First-principles data

Q: What does SCAN+rVV10 give for La₄Ir₃Sn (space group Pmm2, No. 25) (at p = 3 GPa)?
A: The density of electronic states g(E) within roughly 0.2 eV on either side of the Fermi level is 0.581 states/eV per atom.

Q: What does AM05 give for Mo₂Zn₂C (space group P6₃/mmc, No. 194)?
A: The density of electronic states g(E) within roughly 0.2 eV on either side of the Fermi level is 0.771 states/eV per atom.

Task: estimate the r2SCAN result for orthorhombic nickel monogermanide.
Answer: density of electronic states g(E) within roughly 0.2 eV on either side of the Fermi level 0.270 states/eV per atom

Task: estimate the HSE06 result for Ti₃Sn (space group Pm-3m, No. 221) ((110)-plane biaxial strain: +2.4%).
Answer: density of electronic states g(E) within roughly 0.2 eV on either side of the Fermi level 0.852 states/eV per atom, mean Fermi speed 2.304 10⁵ m/s, E(ε) − E(0) 16.22 meV per atom and ⟨σ_∥⟩ (tension positive) 5.749 GPa

Task: estimate the PBEsol result for Cd₄S₃ (space group R-3m, No. 166).
Answer: density of electronic states g(E) within roughly 0.2 eV on either side of the Fermi level 0.166 states/eV per atom

Q: What does AM05 give for Ta₂FeIr₃ (space group Cmmm, No. 65) (in the V₂FeIr₃ lattice)?
A: The density of electronic states g(E) within roughly 0.2 eV on either side of the Fermi level is 0.480 states/eV per atom.

Task: estimate the HSE06 result for Pb₂Se₃ (space group R-3c, No. 167) ((0001)-plane biaxial strain: -1%).
Answer: density of electronic states g(E) within roughly 0.2 eV on either side of the Fermi level 0.645 states/eV per atom

Task: estimate the PBEsol+D3(BJ) result for A7 elemental phosphorus ((0001)-plane biaxial strain: -3%) (remark: doubtful: it relaxed to a cell whose proportions differ from the given one's by over 8%).
Answer: density of electronic states g(E) within roughly 0.2 eV on either side of the Fermi level 0.276 states/eV per atom, mean Fermi speed 11.95 10⁵ m/s, E(ε) − E(0) 17.91 meV per atom and ⟨σ_∥⟩ (tension positive) -7.331 GPa

Task: estimate the PBEsol+SOC result for plutonium antimonide (space group Fm-3m, No. 225).
Answer: density of electronic states g(E) within roughly 0.2 eV on either side of the Fermi level 3.457 states/eV per atom, largest local magnetic moment (spin contribution) 4.619 μ_B and magnitude of the largest atomic orbital magnetic moment 2.996 μ_B
Experiment gives it an ordered moment of 0.75 μB (NaCl type, for Pu, ferromagnetic phase).

Q: What does OFR2 give for CoAu3Sn4 (space group P-3m1)?
A: The density of electronic states g(E) within roughly 0.2 eV on either side of the Fermi level is 0.436 states/eV per atom.

Q: What does rMS-RPBEl give for Ba₂InP₂ (space group Cmc2₁, No. 36) (remark: doubtful)?
A: The density of electronic states g(E) within roughly 0.2 eV on either side of the Fermi level is 0.279 states/eV per atom.

Q: What does vdW-DF2 give for Cr₅Re₂ (space group I4/mmm, No. 139)?
A: The density of electronic states g(E) within roughly 0.2 eV on either side of the Fermi level is 1.021 states/eV per atom.